First-principles data

compound	symmetry	case	lab value	functional	remark	result
MgCu<sub>2</sub>SnSe<sub>4</sub>	No. 111	-	-	r²SCAN	-	density of electronic states g(E) within roughly 0.2 eV on either side of the Fermi level 0.115 states/eV per atom
Ag<sub>2</sub>ZnGeTe<sub>4</sub>	No. 121	-	-	HSE06	-	E<sub>f</sub> -0.25 eV atom⁻¹
Zn<sub>3</sub>Se<sub>2</sub>O	No. 36	-	-	PBEsol	doubtful	static dielectric constant κ 11.6
MgSnZn<sub>2</sub>Te<sub>4</sub>	No. 82	-	-	PBEsol	-	calculated E<sub>g</sub>^dir 1.281 eV
Ru2Si	Fm-3m	-	Ru2Si (orthorhombic, Pnma): density = 9.75 g/cm³	r²SCAN	-	density 8.746 g/cc; mean NN distance 2.421 angstrom; cell parameter a 5.592 angstrom; average distance from the Ru site to its 4 nearest neighbors 2.421 angstrom
LaNiSi<sub>2</sub>	No. 166	-	-	MS1	-	average volume per atom 18.1 Å³ per atom
Ti<sub>3</sub>Co<sub>6</sub>NiPt<sub>2</sub>	No. 12	-	-	r²SCAN	doubtful	E<sub>f</sub> -0.43 eV atom⁻¹
RbAlSi	No. 187	at the lattice parameters of CsAlSi	-	HSE06	-	calculated E<sub>g</sub>^dir 0.791 eV